Simulation summary

## bare Ir(111) surface, ordered monolayer of the phosphonic acid C11H23O3P (R-PO(OH)2 → RPO3H* + ½ H2, R = undec-10-enyl), Γ = 3.93 molecules nm⁻², 1/cell
BEEF-vdW on rev-vdW-DF2 geometries results
remark: not checked against measurements
work function of the uncoated surface: 5.71 eV

## bare Al(111) surface, ordered monolayer of the thiol C11H24S (R-SH → RS* + ½ H2, R = undecyl), Γ = 3.63 molecules nm⁻², 1/cell
r²SCAN+rVV10 on rev-vdW-DF2 geometries results
remark: not checked against measurements
work function of the uncoated surface: 4.17 eV

## bare Cu(100) surface, ordered monolayer of the amine C6H7N (R-NH2 → RNH2*, R = phenyl), Γ = 5.26 molecules nm⁻², 2/cell
rev-vdW-DF2 results
remark: not checked against measurements
work function of the uncoated surface: 4.81 eV

## bare Ti(0001) surface, ordered monolayer of the thiol C10H5F17S (R-SH → RS* + ½ H2, R = 1H,1H,2H,2H-perfluorodecyl), Γ = 3.37 molecules nm⁻², 1/cell
r²SCAN+rVV10 on rev-vdW-DF2 geometries results
remark: not checked against measurements; r2SCAN+rVV10's magnetism here may be an artefact
work function of the uncoated surface: 4.62 eV

## bare Au(111) surface, ordered monolayer of the phosphonic acid C10H6F17O3P (R-PO(OH)2 → RPO3* + H2, R = 1H,1H,2H,2H-perfluorodecyl), Γ = 2.75 molecules nm⁻², 1/cell
optB88-vdW on rev-vdW-DF2 geometries results
remark: not checked against measurements; noisy by about 0.05 eV; without the herringbone reconstruction
work function of the uncoated surface: 5.49 eV

## bare Pt(111), ordered monolayer of the thiol C10H5F17S (R-SH → RS* + ½ H2, R = 1H,1H,2H,2H-perfluorodecyl), 2.5 molecules per nm², 1 per cell
optB88-vdW on rev-vdW-DF2 geometries results
remark: not checked against measurements; noisy by about 0.05 eV
work function of the uncoated surface: 6.00 eV

## bare Rh(111) surface, ordered monolayer of the alkyne C14H26 (R-C≡CH → RCC* + ½ H2, R = dodecyl), Γ = 4.02 molecules nm⁻², 1/cell
optB88-vdW on rev-vdW-DF2 geometries results
remark: not checked against measurements; noisy by about 0.05 eV
work function of the uncoated surface: 5.46 eV